r2SCAN meta-GGA predicts that TiPd4Au5 (space group P-1) has an EFG Vzz (Ti) of 1.29 ×10²¹ V/m², an asymmetry parameter of the electric field gradient at Ti of 0.42, an absolute value of eQV_zz/h at the titanium nucleus of 7.72 MHz and a highest pure quadrupole resonance frequency of titanium of 1.62 MHz. r2SCAN meta-GGA gives LiCu3Ru2O6 (space group C2/m) a ΔHf of -1.1 eV atom⁻¹. r2SCAN meta-GGA predicts that V6RhSn (space group Pm-3) has a C11 of 315 GPa, a C12 of 86.5 GPa and a C44 of 71.9 GPa. r²SCAN+rVV10 predicts that La₂HCl₃ (space group #12) has an electron effective mass of 2.00 m_0. r2SCAN meta-GGA predicts that Zn₄Cu₂Ni₃ (space group #12) has a C11 of 237 GPa, a C12 of 144 GPa, a C13 of 91.6 GPa, a C22 of 208 GPa, a C23 of 126 GPa and a C33 of 258 GPa. r²SCAN+SOC predicts that SnFe₈Nb₃ (space group #156) has a MAE per unit volume of -0.24 MJ/m³, a magnetocrystalline anisotropy (MCA) of -0.032 meV per magnetic atom and a magnetization due to electron spin of 1.21 T. r2SCAN meta-GGA gives Sn₃Ta₄Sc₂C₃ (space group #15) a ρλ product along the least favorable axis of 35.0 ×10⁻¹⁶ Ω m². r²SCAN+U gives CrAgF₅ (space group #12) a magnetization M of 0.0 μ_B/atom.